reduced-density amorphous InGaZnO₄ (ρ = 5.53 g cm⁻³), O atom (neighbours Ga at 1.81 Å (which has 4 O), Ga at 1.86 Å (3 O), In at 2.14 Å (6 O); 3.06 Å from the defect) at an O vacancy (charge 0; the missing O was bonded to 1 Ga and 2 Zn; nearest metals Ga at 1.4 Å, Zn at 1.8 Å, Ga at 2.9 Å, Zn at 3.1 Å and Ga at 3.8 Å) by LAK ΔSCF on r2SCAN geometries (remark: not checked against measurements; a learned potential made the glass) => O 1s binding energy relative to the average for oxygen in the defect-free film -0.34 eV